Calculated properties

## otherwise uncovered (110) surface of InSb, reaction AsH2C(CH3)3(g) + CH3* → AsHC(CH3)3* + CH4(g) (exchange with a surface group; the molecule's H atom bonds to the surface group's C atom, and the rest of the molecule stays on the surface) at a surface In atom, a neighbouring Sb bears H, 1.80 nm² cell
r2SCAN+rVV10 results
remark: not checked against measurements
adsorption energy before reaction (negative if bound): -0.92 eV
reaction energy (from the separated reactants to the separated products): -1.00 eV
reaction energy (from the separated reactants to the adsorbed products, before desorption): -1.22 eV
desorption energy of the gaseous product: 0.23 eV

## the reaction CH3CCH2* → CH3CCH* + H* on Ni/Si-terminated NiSi(010) (axes b < a < c)
optB88-vdW//rev-vdW-DF2 results
remark: not checked against measurements
reaction energy (each species adsorbed separately): -0.19 eV

## Ti2AlC (P6_3/mmc), Sc diffusion by exchange with a vacancy, on Al's site, paired with a vacancy of Al
r2SCAN meta-GGA results
remark: not checked against measurements; a structure wasn't relaxed in its final electronic state; activation energies built on it missed their lab check
migration barrier (within the (001) plane): 1.00 eV
top of the highest hop in which the guest moves (above the lowest guest-vacancy pair): 0.82 eV

## amorphous oxide of Ga and Zn in the atomic ratio 1:2, Zn atom (bonded to 4 O at 1.84 to 2.17 Å), defect-free, quenched sample 3
LAK on r2SCAN geometries results
remark: such values missed their lab check; a learned potential made the glass
quadrupole coupling C_Q of ⁶⁷Zn: -28.6 MHz

## clean Ge(001)-2×1, band of the symmetric Si-Cl stretch of Cl bonded to Si (one mode per cell) at the reacting site after the step SiH2Cl2(g) → SiHCl2* + H* (at the two atoms of one dimer (bare Ge and bare Ge)), 2.6 nm² cell
r2SCAN+rVV10 results
remark: not checked against measurements; the product may have lower forms
infrared intensity (per cell, field normal to the surface): 38 km/mol

## H in place of one N atom in the top plane of the N-terminated ε-TaN(10-11) surface, H sits at the side of the vacancy, whose formation is included
r2SCAN+rVV10 on rescaled rev-vdW-DF2 geometries results
remark: the same calculation in rev-vdW-DF2 missed its lab check on pure metals
substitution energy (H taken from gaseous ½ H2, N returned to gaseous NH3 minus 3/2 H2): 1.50 eV
segregation energy (from the like site 4.8 Å deep, negative if this site is favored): -1.60 eV

## wurtzite gallium(III) nitride (P6_3mc), Fe_{Ga}-Ca_{Ga} complex, charge -1, spin 5/2, about Cs symmetry, nucleus: Ga with 4 N at 1.94 to 1.96 Å, 3.19 Å from the atom with the most spin, mean of 2 alike
PBEsol on HSE06 geometries results
remark: the isotropic part lacks core polarization
isotropic ⁶⁹Ga hyperfine coupling a: 9.55 MHz
axial ⁶⁹Ga hyperfine coupling b (A∥ = a + 2b): 1.12 MHz

## amorphous oxide of Ga and Zn in the atomic ratio 1:1, Ga atom (bonded to 4 O; 3.87 Å from the defect) at interstitial H (charge -1; as H on metal; nearest metals Zn at 1.7 Å, Zn at 1.7 Å, Ga at 3.1 Å, Ga at 3.2 Å and Ga at 3.4 Å)
r2SCAN meta-GGA results
remark: such values missed their lab check; a learned potential made the glass; usually not the lowest form at this charge
quadrupole coupling C_Q of ⁷¹Ga: -11.5 MHz
field-gradient asymmetry η: 0.36

## short-circuited TiN(111)/Al0.67Sc0.33N(0001)/TiN(111) capacitor with a wurtzite film and Ti-terminated electrodes, 8 cation planes thick, ordered alloy with zigzag chains of the rarer cation, rock-salt TiN strained to fit the film, single domain, with 1/3 O added for each outermost cation at its top interface, polarized away from the top interface, at the interface that the polarization points away from
r2SCAN+rVV10 results
remark: not checked against measurements; the electrode is strained by up to 5.6%; an interface reacted; the film reconstructed here
areal density of contacts from the film's N to the electrode's Ti: 32.6 per nm²
shortest length of contacts from the film's N to the electrode's Ti: 2.06 Å
mean length of contacts from the film's N to the electrode's Ti: 2.15 Å
areal density of contacts from the film's O to the electrode's Ti: 10.9 per nm²
shortest length of contacts from the film's O to the electrode's Ti: 2.14 Å
mean length of contacts from the film's O to the electrode's Ti: 2.18 Å

## 4H-silicon carbide, F_{i}-V_{Si} complex, on the quasi-cubic site of Si, net spin 2 μB at charge -1 and 1 μB at charge -2
r2SCAN + one-dimensional multiphonon theory with HSE06 coupling results
remark: the spin is unsure; the carrier changes its orbital on the way; from an extrapolated curve; such values missed their lab check badly, and real capture can be far faster
direct multiphonon capture cross-section at 300 K (electron capture at charge -1): 3.7e-18 cm²

## the reaction Ir(acac)(CO)2* → Ir(CO)2* + acac* on Ir(100), acac: acetylacetonate
rev-vdW-DF2 results
remark: this method puts whole depositions too far uphill
reaction energy (each species adsorbed separately): -0.58 eV

## aqueous-phase Ge–H bond breaking by the NH2O⁻ ion in Ge(GeH3)3-H (a molecular model of germanium), 3 further explicit waters, etchant at 1 mol/L, direct path with no adduct
r2SCAN-D4/SMD//B3LYP-D4 results
remark: this method missed its lab check; ωB97M-V's barriers for Ge and SiGe are far above those from measured etch rates
Gibbs energy barrier at 25 °C (largest rise from the reactants or any minimum reached first): 111.9 kJ/mol
log10 of the Eyring rate per bond in s⁻¹ (25 °C, 1 mol/L of etchant): -6.8

## amorphous oxide of In and Zn in the atomic ratio 1:5, O atom (bonded to 4 Zn; 3.17 Å from the defect) at an O vacancy holding two H (charge +2; as one H on metal and a hydroxyl; the missing O was bonded to 4 Zn; nearest metals Zn at 1.9 Å, Zn at 2.0 Å, Zn at 2.2 Å, Zn at 2.4 Å and Zn at 2.7 Å)
r2SCAN meta-GGA results
remark: such values missed their lab check; a learned potential made the glass
quadrupole coupling C_Q of ¹⁷O: 3.16 MHz
field-gradient asymmetry η: 0.66

## amorphous 10:1:1 indium-gallium-zinc oxide, O atom (bonded to 4 In; to 3 In without the defect; 3.78 Å from the defect) at interstitial H (charge +1; as a hydroxyl; nearest metals In at 2.6 Å, In at 2.6 Å, Zn at 2.7 Å, In at 2.8 Å and In at 3.3 Å)
r2SCAN meta-GGA results
remark: such values missed their lab check; a learned potential made the glass
quadrupole coupling C_Q of ¹⁷O: 2.31 MHz
field-gradient asymmetry η: 0.56

## amorphous oxide of Ga and Zn in the atomic ratio 5:1, Ga atom (bonded to 4 O; 3.30 Å from the defect) at interstitial H (charge -1; as a hydroxyl; nearest metals Zn at 2.3 Å, Ga at 2.3 Å, Ga at 2.4 Å, Ga at 2.7 Å and Ga at 3.0 Å)
HSE06 on r2SCAN geometries results
remark: such values missed their lab check; a learned potential made the glass; metals trap two of the electrons; includes a lasting rearrangement of the glass; the sign means little, as η is near 1
quadrupole coupling C_Q of ⁷¹Ga: -20.5 MHz

## vanadium mononitride (VN) (P-6m2), Ca_{V}
PBEsol on r2SCAN geometries results
remark: not checked against measurements; a structure wasn't relaxed in its final electronic state
solution energy (against bulk Ca and bulk V): 4.99 eV

## supported 6-atom Sb cluster on hydroxylated m-HfO2(-111) bearing 2.3 terminal and 2.3 bridging OH groups per square nanometre, lowest heaped or upright form
r2SCAN+rVV10 results
shortest Sb-Sb distance within the cluster: 2.83 Å
shortest distance to a surface O atom: 2.92 Å
net Bader charge on the cluster: 0.15 e
net Hirshfeld spin moment on the cluster: 0.0 μB
adhesion energy against the free cluster frozen in this shape (positive if bound): 1.35 eV

## diamond cubic silicon, Bi_{Si}-Al_{Si} complex, in its lowest form at each charge
HSE06 hybrid DFT results
relaxation volume (charge 0): 19.5 Å³
slope of the formation energy with tensile biaxial strain in the (001) plane (charge 0): -150 meV/%
slope of the formation energy with tensile strain under uniaxial stress along [110] (charge 0, minimum over orientations): -74 meV/%
slope of the formation energy with tensile strain under uniaxial stress along [110] (charge 0, maximum over orientations): -66 meV/%

## cubic indium sesquioxide, Al_{In}, charge 0, S6 symmetry, local vibrational mode: the only one, in a phonon gap
r2SCAN meta-GGA results
share of the mode's kinetic energy (on the defect's Al): 0.34
share of the mode's kinetic energy (on an O 1.98 Å from the defect's Al, the highest in share of 6 such): 0.02
share of the mode's kinetic energy (on an O 1.98 Å from the defect's Al, the 2nd highest in share of 6 such): 0.02
share of the mode's kinetic energy (on an O 1.98 Å from the defect's Al, the 3rd highest in share of 6 such): 0.02
share of the mode's kinetic energy (on an O 1.98 Å from the defect's Al, the 4th highest in share of 6 such): 0.02
share of the mode's kinetic energy (on an O 1.98 Å from the defect's Al, the 5th highest in share of 6 such): 0.02

## single Nb impurity on a subsurface Ni site 1.7 Å deep in ferromagnetic Ni(100)
rev-vdW-DF2 results
height of Nb above the clean surface's top atoms: -1.58 Å
displacement of Nb from the lattice site: 0.11 Å
distance from Nb to the nearest Ni: 2.48 Å
Bader charge of Nb: 1.19 e
change in the slab's magnetic moment: -4.5 μB
largest displacement of a host atom: 0.14 Å

## gaseous RhCp(PH3), name: (cyclopentadienyl)(phosphine)rhodium
G0W0@ωB97X-D3(BJ)//ωB97X-D3(BJ) results
remark: not checked against measurements; a ground state's spin is unsure
binding energy of occupied level 7 (counted from the highest, with levels of like energy grouped): 8.9 eV
binding energy of occupied level 8 (counted from the highest, with levels of like energy grouped): 9.1 eV
binding energy of occupied level 9 (counted from the highest, with levels of like energy grouped): 9.7 eV
binding energy of occupied level 10 (counted from the highest, with levels of like energy grouped): 10.2 eV
binding energy of occupied level 11 (counted from the highest, with levels of like energy grouped): 11.5 eV
binding energy of occupied level 12 (counted from the highest, with levels of like energy grouped): 12.0 eV

## titanium aluminide (TiAl) (P4/mmm), L10 structure, in tension along [110], other stresses relaxed
r2SCAN meta-GGA results
remark: past the first instability in r2SCAN
strain energy (at 7.5% tensile strain): 37.0 meV/atom
strain energy (at 10% tensile strain): 59.3 meV/atom
strain energy (at 12.5% tensile strain): 83.6 meV/atom
strain energy (at 13.9% tensile strain): 98.0 meV/atom
strain energy (at 15% tensile strain): 108.6 meV/atom
strain energy (at 15.6% tensile strain): 114.6 meV/atom

## gold (Au) (Fm-3m), Y_{Au}
r2SCAN meta-GGA results
remark: not checked against measurements
solution energy (against bulk Y): -2.61 eV

## molybdenum (Mo) (Im-3m), substitutional-interstitial Al-B pair (Al on the Mo site), 108-site supercell, 1.96 Å apart, sharing 4 host neighbours, B beside 5 Mo
RPBE on rescaled r2SCAN geometries results
remark: not checked against measurements; too high if a lone guest has a lower form; the interaction reaches far, so further shells and periodic images may matter
binding energy (positive if they attract): 0.275 eV

## zinc-blende gallium(III) arsenide, He_{i}, in the lowest form on its migration path
DFT (PBEsol) results
remark: the same calculation in r2SCAN missed its lab check
isotropic principal value of the elastic dipole (positive if it expands the crystal) (charge 0): 1.8 eV

## 2H-aluminum nitride, Ti_{Al}-Li_{Al} complex, charge 0, spin 1/2, about Cs symmetry, nucleus: Li with 4 N at 1.94 to 2.34 Å, part of the defect, 2.34 Å from the atom with the most spin
PBEsol on HSE06 geometries results
isotropic ⁷Li hyperfine coupling a: -2.99 MHz
axial ⁷Li hyperfine coupling b (A∥ = a + 2b): 1.86 MHz
quadrupole coupling eQVzz/h of ⁷Li: -0.30 MHz
net spin on the atom (in its Voronoi cell): 0.024 electrons

## loss of one H atom from adsorbed CHCCH(O)CHCCH to the Rh(100) surface, leaving CHCCHCH(O)CC* and H*
harmonic transition-state theory on optB88-vdW//rev-vdW-DF2 results
remark: the same calculation in rev-vdW-DF2 missed its lab check on barriers
log10 of the forward rate constant in s⁻¹ (200 °C): 4.1
log10 of the forward rate constant in s⁻¹ (300 °C): 5.8
log10 of the forward rate constant in s⁻¹ (400 °C): 6.9
log10 of the backward rate constant in s⁻¹ (300 °C, per site at unit coverages): 7.0

## Ir on 1L 1T-SnS2 (one adsorbed atom)
transition-state theory on rev-vdW-DF2 results
remark: the same calculation in r2SCAN+rVV10 missed its lab check on barriers; the prefactor is assumed, and may be tenfold off
rate per path of hopping in the easiest direction (25 °C): 1.4e-24 s⁻¹
rate per path of hopping in the easiest direction (100 °C): 4.1e-17 s⁻¹
rate per path of hopping in the easiest direction (250 °C): 1.4e-08 s⁻¹
rate per path of hopping in the easiest direction (400 °C): 0.00082 s⁻¹

## gas-phase dissociative electron attachment e⁻ + PMe2(SiMe3) → PMe2 + SiMe3⁻
PBE0-D3(BJ)//ωB97X-D3(BJ) results
remark: not checked against measurements
thermochemical threshold energy at 0 K: 2.25 eV

## MgO(100)-supported Sb_2 cluster (bare support), lowest form found, unreacted with the surface
DFT (PBEsol) results
remark: the same calculation in r2SCAN+rVV10 missed its lab check; the flat form isn't level
binding energy per atom against isolated adatoms (positive if bound): 1.26 eV
energy to detach one atom as an isolated adatom: 2.51 eV
binding energy per atom against free atoms (positive if bound): 2.02 eV

## amorphous In-Ga-Zn oxide (In:Ga:Zn = 2:1:3), O atom (bonded to 1 In, 1 Ga and 2 Zn; 2.76 Å from the defect) at an O vacancy holding one H (charge -1; as H on metal; the missing O was bonded to 2 In, 1 Ga and 1 Zn; nearest metals In at 2.0 Å, In at 2.2 Å, Zn at 2.5 Å, Ga at 3.0 Å and Zn at 3.1 Å)
r2SCAN meta-GGA results
remark: not checked against measurements; a learned potential made the glass; metals trap two of the electrons, and in HSE06 such forms are almost never as stable as charge +1; without the cell's charged background, about 0.2 eV higher per unit of positive charge; with the core hole its sign may differ
initial-state O 1s binding-energy shift (relative to its element's mean in the defect-free film): 0.18 eV
initial-state O 1s binding-energy shift (relative to the same atom without the defect): 0.07 eV

## tantalum metal (Ta) (Im-3m), nickel replacing tantalum at the 71-degree mixed (1/2)⟨111⟩ dislocation, Burgers vector 1/2⟨111⟩, line along ⟨111⟩, glide plane (110), one defect per 8.5 Å of line
r2SCAN on PBEsol geometries results
remark: this method missed its lab check
binding energy to the dislocation (positive if they attract): 1.04 eV